Task: estimate the HSE06 result for the carbon–vacancy pair (C_Ge–V_Ge) in α-Ge (at the measured lattice, charge -3, spin 1/2, about Cs symmetry, nucleus: Ge with 4 Ge at 2.45 Å, 6.43 Å from the atom with the most spin, mean of 3 alike) (remark: the isotropic part lacks core polarization).
Answer: principal ⁷³Ge hyperfine value (smallest in size) -1.33 MHz, principal ⁷³Ge hyperfine value (middle in size) -1.34 MHz and principal ⁷³Ge hyperfine value (largest in size) -3.02 MHz

Q: What does HSE06 give for Al on Ge's site next to Si on Ge's site in α-quartz GeO2 [P3121] (charge 0, spin 1/2, about C1 symmetry, nucleus: Ge with 4 O at 1.72 to 1.82 Å, 1.82 Å from the atom with the most spin) (remark: HSE06, which gave the structure, may spread the hole too far; the isotropic part lacks core polarization)?
A: The principal ⁷³Ge hyperfine value (smallest in size) is 13.9 MHz, the principal ⁷³Ge hyperfine value (middle in size) is 14.2 MHz and the principal ⁷³Ge hyperfine value (largest in size) is 15.2 MHz.